First-principles data

Calculations on an isolated sheet of alpha-SnO in P4/nmm (3 layers) with r2SCAN+D3(BJ) yield a VBM depth below vacuum of 4.39 eV. Measurements on SnO (P4/nmm) find an ionisation energy of 4.65 eV (film, p-type, measured in air, photoelectron spectroscopy in air).

Calculations on the RbLiCl<sub>2</sub> (100) surface in P4/nmm (11.8 Å film) with HSE12s (remark: doubtful: the k-points may have missed a band edge, or a crossing of bands) yield a VBM depth below vacuum of 7.52 eV.

Calculations on an isolated sheet of ScSe<sub>2</sub> in P-1 (2 layers) with r²SCAN yield a VBM depth below vacuum of 6.34 eV.

Calculations on the Sr<sub>3</sub>Si<sub>2</sub>As<sub>4</sub> (001) surface in C2/c (9.3 Å film) with HSE06 yield a VBM depth below vacuum of 4.51 eV.

With HSE06, we obtain for the (010) surface of CsRbIn2O2 in Cm (3.6 Å film) (remark: doubtful: the cells may differ in a second way, such as a distortion that only some of them made, so their differences needn't come from the stated change) a VBM depth below vacuum of 3.46 eV.

Calculations on the BaSnS<sub>3</sub> (010) surface in Pnma (3.9 Å film) with HSEsol yield a VBM depth below vacuum of 7.04 eV.

With PBEsol+D3, we obtain for the Be<sub>2</sub>CdSe<sub>3</sub> (010) surface in Fdd2 (5.8 Å film) a VBM depth below vacuum of 5.72 eV.

With HSE06, we obtain for the BaCaZnAs<sub>2</sub> (110) surface in Cmc2<sub>1</sub> (16.7 Å film) a VBM depth below vacuum of 3.10 eV.

With HSE06, we obtain for the YBiSe (100) surface in P4/nmm (8.4 Å film) a VBM depth below vacuum of 4.85 eV.

Calculations on an isolated sheet of VOCl in Pmmn (1 layer) with r2SCAN+rVV10 yield a VBM depth below vacuum of 5.77 eV.

With rVV10, we obtain for an isolated sheet of Re<sub>2</sub>STe<sub>3</sub> in P-1 (2 layers) a VBM depth below vacuum of 4.92 eV.

With LDA, we obtain for the (010) surface of CsPbAs in R3m (6.5 Å film) a VBM depth below vacuum of 3.27 eV.

Calculations on the BaZn<sub>2</sub>Sb<sub>2</sub> (010) surface in Pnma (6.7 Å film) with LDA yield a VBM depth below vacuum of 3.92 eV.

With AM05, we obtain for the MgHg<sub>4</sub>Se<sub>5</sub> (100) surface in I-4m2 (6.5 Å film) a VBM depth below vacuum of 5.12 eV.

Calculations on the (100) surface of PbCd4Te5 in Imm2 (4.6 Å film) with HSE06 yield a VBM depth below vacuum of 5.88 eV.

Calculations on the Na<sub>2</sub>LiPSe<sub>4</sub> (100) surface in I-4 (10.7 Å film) with r2SCAN+D3(BJ) yield a VBM depth below vacuum of 5.76 eV.

Calculations on the BeTlCl<sub>3</sub> (110) surface in C2/m (6.8 Å film) with r²SCAN yield a VBM depth below vacuum of 7.29 eV.

Calculations on a (11-20) film of MgCu2Se2 (about 8 Å thick (on the ordered crystal's own axes), with Te for the outermost Se) with HSE12 yield a VBM depth below vacuum of 5.09 eV.

Calculations on a neutral Hf vacancy (next to 6 S) in a sheet of Hf<sub>2</sub>SnS<sub>5</sub>Se (27-atom cell) with HSEsol (remark: doubtful) yield a VBM depth below vacuum of 6.79 eV.

Calculations on the SrS<sub>2</sub> (010) surface in C2/c (4.5 Å film) with r2SCAN+rVV10 yield a VBM depth below vacuum of 5.19 eV.

Calculations on the (11-20) surface of InAl2NAs2 in P3m1 (7.7 Å film) with LDA yield a VBM depth below vacuum of 5.50 eV.

Calculations on the Cs<sub>4</sub>ZnAs<sub>2</sub> (11-20) surface in R-3m (6.2 Å film) with GGA-PBEsol yield a VBM depth below vacuum of 1.76 eV.

With rVV10, we obtain for an isolated sheet of Sc<sub>2</sub>BiSbTe<sub>6</sub> in Pm (2 layers) (remark: doubtful) a VBM depth below vacuum of 3.80 eV.

Calculations on an isolated sheet of Hf<sub>2</sub>SnSe<sub>6</sub> in C2/m (2 layers) with optB86b-vdW yield a VBM depth below vacuum of 5.91 eV.